At the HSE06 hybrid DFT level, a (10-10) slab of hcp elemental barium in P6<sub>3</sub>/mmc, no. 194 (3.8 Å slab) shows a DOS near E<sub>F</sub> (about ±0.2 eV) of 2.111 states/eV per atom. According to HSE12s, the neutral Cu interstitial in ordered TaWS<sub>0.5</sub>Se<sub>3.5</sub> in Pm, no. 6 (24-site supercell) has a DOS near E<sub>F</sub> (about ±0.4 eV) of 0.317 states/eV per atom.